1. trigonal Ag2LiCl2Br (space group P3m1, #156), neutral lithium monovacancy (V(Li)), 24-atom cell: PBEsol avg. 1NN radial relaxation around the defect (+ outward, − inward) 0.099 angstrom, max. displacement of host atoms 0.124 angstrom
2. BaSrHf2Se12, 2D sheet: PBEsol theoretical Eg 0.00 eV